DFT results

CoO in P42/mmc / r²SCAN / magnetization M: 0.19 μB per atom
Na3LiFe4O8 in P1 / r²SCAN / magnetization M: 0.00 μB per atom
Ti in Im-3m / optB88-vdW / magnetization M: 0.00 μB per atom
Mn3PtZn4 in Cmmm, spins ferromagnetic / GGA-PBE / magnetization M: 1.15 μB per atom
Ti3NbO8 in C2/m, (001)-plane biaxial strain: -1.2% / GGA-PBE / magnetization M: 0.00 μB per atom
Fe2SSe in P21/m, -1% uniaxial strain parallel to [100] / GGA-PBEsol / magnetization M: 0.01 μB per atom
K3NaCrCl6 in R-3m, at 8 GPa / LAK / magnetization M: 0.36 μB per atom
GaCr2As in P21, +2.25% [100]/[010] shear strain / GGA-PBEsol / magnetization M: 0.27 μB per atom
VLiSe2 in R-3m, pressurized to 4 GPa / GGA-PBE / magnetization M: 0.50 μB per atom
Sn2Au2CuMn3 in Amm2, +1% uniaxial strain parallel to [100] / vdW-DF-C09 / magnetization M: 1.20 μB per atom
CrN in I4/mmm, +0.5% biaxial strain in the (001) plane / DFT-LDA / magnetization M: 0.00 μB per atom
L11 NiCu in R-3m, at 3 GPa / GGA-PBEsol (remark: doubtful) / magnetization M: 0.04 μB per atom
Co4WMo in F-43m / GGA-PBE / magnetization M: 0.31 μB per atom
Fe3Y4B6 in R-3m / GGA-PBE / magnetization M: 0.16 μB per atom
VCrAs2Cl2 in P-6m2 / DFT-LDA / magnetization M: 0.07 μB per atom
Li2IrO3 in C2/m / r²SCAN / magnetization M: 0.17 μB per atom